First-principles data

MS-PBEl predicts that IrO2 [Pa-3] has an electronic density of states near the Fermi level (within about 0.4 eV) of 0.613 states/eV per atom.
r2SCAN meta-GGA gives Sr2AgPdAu8 [P-6m2] (remark: doubtful) an electronic density of states near the Fermi level (within about 0.4 eV) of 0.299 states/eV per atom.
r2SCAN meta-GGA predicts that a neutral copper antisite on the magnesium site in Mg<sub>2</sub>ScCu<sub>9</sub> [C2/m, monoclinic] (cell size N<sub>atoms</sub> = 36) has an electronic density of states near the Fermi level (within about 0.4 eV) of 0.444 states/eV per atom.
SOGGA gives Co<sub>3</sub>PdNi<sub>3</sub> [R3, rhombohedral] an electronic density of states near the Fermi level (within about 0.4 eV) of 1.184 states/eV per atom, a spin polarisation in the vicinity of the Fermi level of -66.31 % and a largest local spin magnetic moment μ<sub>spin</sub> of 1.742 Bohr magnetons.
r2SCAN meta-GGA gives zirconium at the titanium position in Ti<sub>3</sub>Ni<sub>4</sub> [R-3, rhombohedral] (substituted fraction x = 1/12) an electronic density of states near the Fermi level (within about 0.4 eV) of 0.759 states/eV per atom.
HSE06 hybrid DFT gives Ni<sub>7</sub>SiAl<sub>8</sub> [I4/mmm, tetragonal] (two solute atoms near each other) an electronic density of states near the Fermi level (within about 0.4 eV) of 0.221 states/eV per atom.
HSE06 hybrid DFT gives S substituting for Se (site 3 of 3) in ZrMoSe3Te [P3m1] (1 in 12) an electronic density of states near the Fermi level (within about 0.4 eV) of 0.258 states/eV per atom.
DFT (PBEsol) predicts that rhenium at the manganese position in Hf<sub>2</sub>MnB<sub>2</sub> [P4/mbm, tetragonal] (substituted fraction x = 1/6) has an electronic density of states near the Fermi level (within about 0.4 eV) of 0.405 states/eV per atom.